First-principles data

According to r²SCAN, Au migration by the interstitial mechanism in ZrB2 (P6/mmm) has a magnetic moment of Au in the lowest-energy state of 0 μB, a defect relaxation volume in the ground state of 30.4 Å³, a nearest gold-boron separation in the lowest-energy state of 2.09 Å and a nearest gold-zirconium separation in the lowest-energy state of 2.68 Å.
At the GGA-PBEsol level, a single Pd adatom on β-Si3N4(10-10) with 4.5 NH2 and 4.5 NH per nm² (unreacted with the surface) (remark: the same calculation in r2SCAN+rVV10 missed its lab check; may include a change of the surface itself) shows an energy required to remove the adatom from the surface to vacuum as a free atom of 2.08 eV.